PBEsol gives the (100) surface of La3NiCu3 (space group C2/m) (10.0 Å film) a work function of 3.2 eV.
HSE06 gives the Au4Ag5In (100) surface (space group C2/m) (7.2 Å film) a work function of 4.3 eV.